DFT results

compound	system	method	remark	per-cell infrared absorption intensity for light polarized normal to the surface [km/mol]
α-cristobalite SiO2(101) surface with 4.9 single silanol groups per nm²	band of the O-C stretch of CH3 bonded to O (mixed with the Hf-O stretch of O bonded to C and Hf; the higher in wavenumber of 2 such; one mode per cell) at the reacting site after the step O-Hf(OMe)3* + H2S → O-Hf(OMe)2(SH)* + MeOH (earlier: Hf(OMe)4 monomer binds at O-H and loses OMe as MeOH), supercell cross-section 1.6 nm²	DFT (PBEsol)	not checked against measurements; the product may have lower forms	110